DFT results

Crystal	Symmetry	System	Functional	Substitution energy [eV]
Cd4Hg2SSe5	R3	Al substituting for Hg (site 1 of 2), 1 in 4	DFT-PBEsol	-0.72